DFT results

Task: estimate the PBEsol ΔSCF on r2SCAN+rVV10 geometries result for an N atom (in a molecule with no bond to the surface; bonded to 2 C and Si; one of 2 alike) of intact adsorbed SiH2(NEt2)2 on amorphous SiO₂ with 4.1 Si-CH₃ groups/nm² (at a coverage of 0.69/nm²) (remark: its lab check passed, but had no case like this; one small patch, and a learned potential made the glass).
Answer: core-level N 1s binding energy (from the vacuum level of the adsorbate-free surface, calibrated to one measured line) 402.72 eV